DFT results

formula  space group  system  functional  remark  surface energy [J m⁻²]
Au₂TiAl  Fm3̄m  (211) slab  r2SCAN+rVV10  -  1.60
Zr2ZnSb3  P-4m2  (001) surface  r2SCAN meta-GGA  -  0.67
GdPt4In  F-43m  (100) surface  r2SCAN meta-GGA  -  1.37
FeCo2Sn3  Pmma  (212) surface  r2SCAN meta-GGA  -  1.10
orthorhombic NaTaO₃  Pnma  (120) slab  r2SCAN meta-GGA  -  1.28
HfZr₂O  Pnna  (210) slab  r2SCAN meta-GGA  -  1.86
NaSrFeF₆  P2₁2₁2₁  (101) slab  DFT (PBEsol)  perhaps lowered by a distortion  0.42
Nb₅Mo  C2/m  (301̄) slab  r2SCAN meta-GGA  -  2.34
Lu5Pb3  P63/mcm  (11-22) surface  r2SCAN meta-GGA  -  1.09
Zr11Os4  Fm-3m  (100) surface  r2SCAN meta-GGA  -  1.97
Ca₇CuV₈O₁₆  C2  (131̄) slab  r2SCAN meta-GGA  -  1.17
Mg₁₆Ga₈SbP₇N₃₂  Cm  (110) slab  r2SCAN meta-GGA  -  1.43
Na₆ZnZr₃Si₂O₈(PO₄)₄  P1  (011) slab  r2SCAN+rVV10  -  1.00
Sc5Te3  P63/mcm  (10-10) surface  r2SCAN meta-GGA  -  0.62
MnCo₆Al₅  Cmmm  (131) slab  r2SCAN meta-GGA  -  2.49
Sc₃MgRu₂  P4/mmm  (001) slab  r2SCAN meta-GGA  -  0.82